First-principles data

| Crystal | Case | Theory | Remark | Thermochemical threshold energy at 0 K [eV] |
|---|---|---|---|---|
| gas-phase ion-pair formation e⁻ + SiCl2(NHMe2) → SiCl(NHMe2)⁺ + Cl⁻ + e⁻ | - | CCSD(T)//ωB97X-D3(BJ) | not checked against measurements | 6.81 |
| gas-phase dissociative ionization e⁻ + AlH(OMe) → AlH⁺ + OCH3 + 2 e⁻ | - | ωB97M-V//ωB97X-D3(BJ) | not checked against measurements | 11.44 |
| gas-phase dissociative electron attachment e⁻ + GeEt2Cl2 → GeEt2Cl + Cl⁻ | - | r2SCAN-D4//ωB97X-D3(BJ) | not checked against measurements | 0.67 |
| gas-phase dissociative ionization e⁻ + GaH2Me → GaH2 + CH3⁺ + 2 e⁻ | - | B2GP-PLYP-D3(BJ)//ωB97X-D3(BJ) | not checked against measurements | 12.96 |
| gas-phase dissociative electron attachment e⁻ + InMe(SiH3) → In(SiH3) + CH3⁻ | - | B2GP-PLYP-D3(BJ)//ωB97X-D3(BJ) | not checked against measurements | 1.21 |
| gas-phase ion-pair formation e⁻ + SiF(OEt) → Si(OEt)⁺ + F⁻ + e⁻ | - | CCSD(T)//ωB97X-D3(BJ) | not checked against measurements | 9.26 |
| gas-phase dissociative ionization e⁻ + Se(NEtMe)(OH) → Se(OH) + NEtMe⁺ (rearranged) + 2 e⁻ | - | PBE0-D3(BJ)//ωB97X-D3(BJ) | not checked against measurements | 7.44 |
| O-loss channel forming NbBr2⁻ in DEA to gaseous NbOBr2 | - | B2GP-PLYP-D3(BJ)//ωB97X-D3(BJ) | not checked against measurements; a ground state's spin is unsure | 5.98 |
| gas-phase dissociative electron attachment e⁻ + SiF2(OiPr) → SiF2 + OiPr⁻ | - | r2SCAN-D4//ωB97X-D3(BJ) | not checked against measurements | 1.40 |
| gas-phase ion-pair process e⁻ + Co(CO)2(NO) → Co(CO)2⁺ + NO⁻ + e⁻ | - | ωB97M-V//ωB97X-D3(BJ) | not checked against measurements; unsure, as CCSD(T) disagrees; spin-contaminated | 8.05 |
| electron-induced loss of a singly charged bromine cation from gas-phase ZrBr3 leaving neutral ZrBr2 and 2 free electrons | - | CCSD(T)//ωB97X-D3(BJ) | not checked against measurements | 16.25 |
| gas-phase ion-pair formation e⁻ + SiH3CH2SiH2Me → SiH3CH2SiH2⁺ (rearranged) + CH3⁻ + e⁻ | parent molecule: 1,3-disilabutane | PBE0-D3(BJ)//ωB97X-D3(BJ) | not checked against measurements | 10.36 |
| electron-induced loss of a singly charged hydrogen cation from gas-phase PH(OH) leaving neutral P(OH) and 2 free electrons | - | r2SCAN-D4//ωB97X-D3(BJ) | not checked against measurements | 16.67 |
| reaction CHF2CF2CHF2(g) + e⁻ → CHF2CF2CHF(g) + F⁻(g) | parent molecule: 1,1,2,2,3,3-hexafluoropropane | PBE0-D3(BJ)//ωB97X-D3(BJ) | not checked against measurements | 1.62 |
| the gas-phase dissociative ionization e⁻ + AlCl(NCO) → AlCl⁺ + NCO + 2 e⁻ | - | PBE0-D3(BJ)//ωB97X-D3(BJ) | not checked against measurements | 12.38 |
| gas-phase dissociative electron attachment e⁻ + Zr(NMe2)2(OH) → Zr(NMe2)(OH)⁻ + NMe2 | - | B2GP-PLYP-D3(BJ)//ωB97X-D3(BJ) | not checked against measurements; spin-contaminated | 3.61 |
| the gas-phase dissociative ionization e⁻ + AlF2I → AlF2 + I⁺ + 2 e⁻ | - | CCSD(T)//ωB97X-D3(BJ) | not checked against measurements | 13.71 |
| electron-impact fragmentation of InBr2 gas into the cation InBr⁺ and the atomic anion Br⁻ | - | r2SCAN-D4//ωB97X-D3(BJ) | not checked against measurements | 7.50 |
| gas-phase dissociative ionization e⁻ + ZrCpCl2 → ZrCl2⁺ + Cp + 2 e⁻ | - | CCSD(T)//ωB97X-D3(BJ) | not checked against measurements | 12.17 |
| the gas-phase dissociative ionization e⁻ + RhCp(C2H4) → RhCp + C2H4⁺ + 2 e⁻ | - | r2SCAN-D4//ωB97X-D3(BJ) | not checked against measurements | 12.23 |
| gas-phase ion-pair formation e⁻ + Si(NH2)(NMe2) → Si(NMe2)⁺ + NH2⁻ + e⁻ | - | ωB97M-V//ωB97X-D3(BJ) | not checked against measurements | 9.84 |
| the gas-phase dissociative electron attachment e⁻ + AlCpH → AlCp + H⁻ | - | PBE0-D3(BJ)//ωB97X-D3(BJ) | not checked against measurements | 0.62 |
| gas-phase DI channel e⁻ + TaI4 → 2e⁻ + TaI3⁺ + I | - | B2GP-PLYP-D3(BJ)//ωB97X-D3(BJ) | not checked against measurements; includes a large, rough spin-orbit shift | 10.19 |
| process e⁻ + InF(OH) → InF + OH⁻ (dissociative attachment, gas phase) | - | PBE0-D3(BJ)//ωB97X-D3(BJ) | not checked against measurements | -0.09 |
| gas-phase dissociative ionization e⁻ + SiEt → Si⁺ + C2H5 + 2 e⁻ | - | r2SCAN-D4//ωB97X-D3(BJ) | not checked against measurements | 10.91 |
| dissociative attachment (e + Sn(O2CH) → O2CH⁻ + Sn, gas phase) | - | PBE0-D3(BJ)//ωB97X-D3(BJ) | not checked against measurements; an atom's spin-orbit lowering may be too small | 0.65 |
| process e⁻ + CH2FCHF2 → CHF2 + CH2F⁻ (dissociative attachment, gas phase) | parent molecule: 1,1,2-trifluoroethane | PBE0-D3(BJ)//ωB97X-D3(BJ) | not checked against measurements | 3.80 |
| gas-phase dissociative ionization e⁻ + Si(OMe)3(OEt) → Si(OMe)3⁺ + OEt + 2 e⁻ | - | B2GP-PLYP-D3(BJ)//ωB97X-D3(BJ) | not checked against measurements; a structure keeps a stray imaginary mode | 11.29 |
| gas-phase electron-impact dissociative ionization e + InCl3(PH3) → InCl3⁺ + PH3 + 2e | - | CCSD(T)//ωB97X-D3(BJ) | not checked against measurements | 11.80 |
| gas-phase dissociative ionization e⁻ + AlMe(OMe) → Al(OMe) + CH3⁺ + 2 e⁻ | - | PBE0-D3(BJ)//ωB97X-D3(BJ) | not checked against measurements | 11.46 |
| the gas-phase dissociative ionization e⁻ + Hf(NMe2)(OH) → Hf(OH) + NMe2⁺ + 2 e⁻ | - | r2SCAN-D4//ωB97X-D3(BJ) | not checked against measurements; a ground state's spin is unsure; the ion is taken intact, though it has a lower isomer | 12.24 |
| gas-phase ion-pair formation e⁻ + InMe(OtBu) → In(OtBu)⁺ + CH3⁻ + e⁻ | - | r2SCAN-D4//ωB97X-D3(BJ) | not checked against measurements | 8.83 |